PBE+D3(BJ) gives Ga on the Sn site in NbSnS4 (P-3m1) (site fraction 1/4) an electronic density of states near the Fermi level (within about 0.4 eV) of 0.436 states/eV per atom.